[r2SCAN meta-GGA] Zr2AlN MAX phase: elongation ratio of the Wulff shape = 1.34, Wulff shape flatness = 1, relative area of the most exposed facet family in the Wulff construction = 38 %, weighted surface energy of the Wulff shape = 1.81 J/m², energy of formation for a particle 5 nanometres in size = -0.966 eV/atom, ECS sphericity = 0.94
[r2SCAN meta-GGA] Pt3Te2 in R32: elongation ratio of the Wulff shape = 1, Wulff shape flatness = 1.01, relative area of the most exposed facet family in the Wulff construction = 54 %, weighted surface energy of the Wulff shape = 0.668 J/m², energy of formation for a particle 5 nanometres in size = -0.148 eV/atom, ECS sphericity = 0.92
[r2SCAN meta-GGA] Zr8N5 in P-4m2: elongation ratio of the Wulff shape = 1.01, Wulff shape flatness = 1, relative area of the most exposed facet family in the Wulff construction = 57 %, weighted surface energy of the Wulff shape = 1.734 J/m², energy of formation for a particle 5 nanometres in size = -1.296 eV/atom
[r2SCAN meta-GGA] Ti4TaC4 in I4/m: elongation ratio of the Wulff shape = 1, Wulff shape flatness = 1.14, relative area of the most exposed facet family in the Wulff construction = 63 %, weighted surface energy of the Wulff shape = 2.04 J/m², energy of formation for a particle 5 nanometres in size = -0.681 eV/atom, ECS sphericity = 0.82
[r2SCAN meta-GGA] HfTa3C2 in #164: elongation ratio of the Wulff shape = 1, Wulff shape flatness = 1.03, relative area of the most exposed facet family in the Wulff construction = 72 %, weighted surface energy of the Wulff shape = 2.60 J/m², energy of formation for a particle 5 nanometres in size = -0.374 eV/atom, ECS sphericity = 0.88
[r2SCAN+rVV10] HfPd5 in Cmmm: elongation ratio of the Wulff shape = 1.01, Wulff shape flatness = 1.16, weighted surface energy of the Wulff shape = 2.068 J/m², energy of formation for a particle 5 nanometres in size = -0.394 eV/atom, ECS sphericity = 0.94
[r2SCAN meta-GGA] alpha-zinc molybdenum oxide: elongation ratio of the Wulff shape = 1.15, Wulff shape flatness = 1.3, relative area of the most exposed facet family in the Wulff construction = 26 %, weighted surface energy of the Wulff shape = 0.38 J/m², energy of formation for a particle 5 nanometres in size = -1.934 eV/atom, ECS sphericity = 0.871
[r2SCAN meta-GGA] HfNb2C3 in #164: elongation ratio of the Wulff shape = 1, Wulff shape flatness = 1, relative area of the most exposed facet family in the Wulff construction = 100 %, weighted surface energy of the Wulff shape = 1.662 J/m², energy of formation for a particle 5 nanometres in size = -0.623 eV/atom, ECS sphericity = 0.81
[r2SCAN+rVV10] Sm10Sb3Te3 in P-62m: elongation ratio of the Wulff shape = 1, Wulff shape flatness = 1, relative area of the most exposed facet family in the Wulff construction = 44 %, weighted surface energy of the Wulff shape = 1.07 J/m², energy of formation for a particle 5 nanometres in size = -0.972 eV/atom, ECS sphericity = 0.95
[r2SCAN meta-GGA] Ta4Sn in #12: elongation ratio of the Wulff shape = 1.09, Wulff shape flatness = 1.087, relative area of the most exposed facet family in the Wulff construction = 24 %, weighted surface energy of the Wulff shape = 1.97 J/m², energy of formation for a particle 5 nanometres in size = 0.330 eV/atom, ECS sphericity = 0.94
[r2SCAN meta-GGA] HfGe in Cmcm: elongation ratio of the Wulff shape = 1.01, Wulff shape flatness = 1.02, relative area of the most exposed facet family in the Wulff construction = 74 %, weighted surface energy of the Wulff shape = 1.113 J/m², energy of formation for a particle 5 nanometres in size = -0.495 eV/atom, ECS sphericity = 0.86
[r2SCAN meta-GGA] CaMg5 in #189: elongation ratio of the Wulff shape = 1.02, Wulff shape flatness = 1, relative area of the most exposed facet family in the Wulff construction = 42 %, weighted surface energy of the Wulff shape = 0.70 J/m², energy of formation for a particle 5 nanometres in size = 0.117 eV/atom, ECS sphericity = 0.96
[r2SCAN meta-GGA] YFe2GaC in #63: elongation ratio of the Wulff shape = 1.09, Wulff shape flatness = 1.056, weighted surface energy of the Wulff shape = 1.75 J/m², energy of formation for a particle 5 nanometres in size = -0.100 eV/atom, ECS sphericity = 0.93
[r2SCAN meta-GGA] Fe5Ni in #65: elongation ratio of the Wulff shape = 1, Wulff shape flatness = 1.017, weighted surface energy of the Wulff shape = 2.50 J/m², energy of formation for a particle 5 nanometres in size = 0.181 eV/atom, ECS sphericity = 0.96
[r2SCAN+rVV10] Ni5Ir in #12: elongation ratio of the Wulff shape = 1.02, Wulff shape flatness = 1, weighted surface energy of the Wulff shape = 2.617 J/m², energy of formation for a particle 5 nanometres in size = 0.247 eV/atom, ECS sphericity = 0.93
[r2SCAN+rVV10] BaGaBi2 in #15: elongation ratio of the Wulff shape = 1.37, Wulff shape flatness = 1.05, relative area of the most exposed facet family in the Wulff construction = 25 %, weighted surface energy of the Wulff shape = 0.46 J/m², energy of formation for a particle 5 nanometres in size = -0.469 eV/atom, ECS sphericity = 0.92